Computed values

Q: What does DFT-r2SCAN give for AgGaSn (space group Imm2)?
A: The CIELAB lightness L* is 87, the a* coordinate in CIELAB color space is -1, the CIE b* is 2 and the chroma in the CIE L*a*b* colour space is 2.

Q: What does r2SCAN+rVV10 give for rhombohedral InCeBa3S6 (space group R-3c, no. 167)?
A: The mn* parallel to the (001) plane is 42 m₀ and the electron m* (∥ c) is 20 m₀.

Q: What does r2SCAN+rVV10 give for orthorhombic Am3SbTe2 (space group Immm, no. 71)?
A: The magnetic moment on the antimony atom is -0.20 μ_B and the magnetic moment on the tellurium atom is -0.12 μ_B.

Q: What does r2SCAN+rVV10 give for C7H2NBr2Cl (space group P21/m)?
A: The energy separation between the two highest valence bands is 0.00 eV.

Task: estimate the r2SCAN+rVV10 result for Y4CBiSb (space group Cmcm).
Answer: occupied Bi 6p band centre relative to EF -3.23 eV, 5s-projected electron count per Sb site in the occupied bands 1.5, occupied Sb 5s band centre relative to EF -10.05 eV, 5p-projected electron count per Sb site in the occupied bands 3.9 and occupied Sb 5p band centre relative to EF -3.29 eV

Q: What does DFT-r2SCAN give for hexagonal Ga3In3AuGe2 (space group P-62m, no. 189)?
A: The resistivity–mean free path product along the worst axis is 14.0 ×10⁻¹⁶ Ω m².

Task: estimate the r2SCAN shifted to the HSE06 gap result for orthorhombic CoC4N6 (space group Pnnm, no. 58).
Answer: refractive index in the long-wavelength limit 1.72, optical permittivity ε_opt 2.95, refractive index at 589 nm 1.75, long-wavelength refractive-index anisotropy 0.496, Δn at 589 nm 0.524 and Abbe number 35

Q: What does r2SCAN+rVV10 give for rhombohedral C8H24F6N2Tc (space group R-3, no. 148)?
A: The magnetic moment on the technetium atom is 1.73 μ_B and the magnetic moment on the fluorine atom is 0.07 μ_B.

Q: What does r2SCAN+rVV10 give for triclinic Al2MgTeSe3 (space group P1, no. 1)?
A: The V/N is 26.9 Å³/atom.

Q: What does DFT-r2SCAN give for monoclinic ZnIr2Y2 (space group C2/c, no. 15)?
A: The imaginary part of the dielectric constant due to interband transitions at 0.5 eV is 47, the imaginary part of the dielectric constant due to interband transitions at 0.75 eV is 34, the imaginary part of the dielectric constant due to interband transitions at 1 eV is 33, the imaginary part of the dielectric constant due to interband transitions at 1.25 eV is 27, the imaginary part of the dielectric constant due to interband transitions at 1.5 eV is 25 and the imaginary part of the dielectric constant due to interband transitions at 2 eV is 18.

Q: What does DFT-r2SCAN give for monoclinic SrZrP2O8 (space group C2/m, no. 12)?
A: The 4d-projected electron count per Zr site in the occupied bands is 1.7, the mean energy of the filled zirconium 4d states measured from the valence band edge is -4.04 eV, the 3p-projected electron count per P site in the occupied bands is 1.0, the mean energy of the filled phosphorus 3p states measured from the valence band edge is -4.85 eV, the 2p-projected electron count per O site in the occupied bands is 5.0 and the mean energy of the filled oxygen 2p states measured from the valence band edge is -2.61 eV.

Q: What does r2SCAN+rVV10 give for triclinic C15H16ClCuN3O2 (space group P-1, no. 2)?
A: The 2p-projected electron count per N site in the occupied bands is 3.4, the mean energy of the filled nitrogen 2p states measured from the valence band edge is -4.93 eV, the 1s-projected electron count per H site in the occupied bands is 0.6, the mean energy of the filled hydrogen 1s states measured from the valence band edge is -5.79 eV, the 3d-projected electron count per Cu site in the occupied bands is 9.3 and the mean energy of the filled copper 3d states measured from the valence band edge is -2.18 eV.

Task: estimate the DFT-r2SCAN result for NiAs-type TiSe (space group P63/mmc).
Answer: 3d-projected electron count per Ti site in the occupied bands 3.0, occupied Ti 3d band centre relative to EF -2.01 eV, 4p-projected electron count per Se site in the occupied bands 4.7 and occupied Se 4p band centre relative to EF -4.88 eV

Task: estimate the DFT-HSE06 result for triclinic C9H12N6O5 (space group P-1, no. 2).
Answer: theoretical minimum vertical gap between the valence and conduction bands 3.37 eV and theoretical Eg (with SOC) 3.33 eV

Task: estimate the DFT-r2SCAN result for K5Li2PrF10 (space group Pnma).
Answer: E_form -3.34 eV per atom

Q: What does DFT-r2SCAN give for Mg2Al (space group C2/m)?
A: The real part of the dielectric function at 633 nm is -36 and the dielectric loss factor ε″ at 633 nm wavelength is 15.

Q: What does r2SCAN+rVV10 give for CuSn3As4 (space group Pmn21)?
A: The shortest Cu–As distance is 2.36 angstrom and the shortest Sn–As distance is 2.64 angstrom.

Task: estimate the DFT-r2SCAN result for orthorhombic PbCsBrF2 (space group Cmcm, no. 63).
Answer: theoretical minimum vertical gap between the valence and conduction bands 4.18 eV and theoretical Eg (with SOC) 3.57 eV

Q: What does DFT-r2SCAN give for monoclinic Mo4Bi2BaO16 (space group C2/c, no. 15)?
A: The pressure coefficient of the band gap dE_g/dP is -91.6 meV/GPa, the theoretical bandgap volume deformation potential αV is 3.98 eV, the theoretical direct band gap deformation potential ∂Eg,dir/∂ln V is 4.02 eV and the bulk modulus B is 43.4 GPa.

Q: What does DFT-r2SCAN give for tetragonal Sn13Ni4Ca7 (space group P4/m, no. 83)?
A: The absorption cross section per unit volume of a small sphere in water from 400 to 700 nm is 14 μm²/μm³ and the absorption cross section per unit volume of a small sphere in water from 700 to 1350 nm is 5.7 μm²/μm³.

Task: estimate the DFT-r2SCAN result for Hf6Rh5Ir (space group Immm).
Answer: shortest Hf–Rh distance 2.72 angstrom and shortest Hf–Ir distance 2.80 angstrom

Q: What does DFT-r2SCAN give for tetragonal CuIrRh6 (space group P4/mmm, no. 123)?
A: The plasma frequency is 5.64 eV, the rms electron group velocity at EF is 3.55 ×10⁵ m/s, the ρ0 × λ is 6.16 ×10⁻¹⁶ Ω m², the minimum unscreened plasma frequency is 4.92 eV, the highest plasma frequency ωp in any direction is 5.96 eV and the product of resistivity and electron mean free path along the most favourable axis is 5.62 ×10⁻¹⁶ Ω m².

Task: estimate the DFT-r2SCAN result for cubic InZnMgY (space group F-43m, no. 216).
Answer: real part of the dielectric function at 633 nm 7.1 and dielectric loss factor ε″ at 633 nm wavelength 26

Task: estimate the DFT-r2SCAN result for YBiO3 (space group R-3).
Answer: average Y Bader charge 2.22 e, average Bi Bader charge 1.88 e and average O Bader charge -1.37 e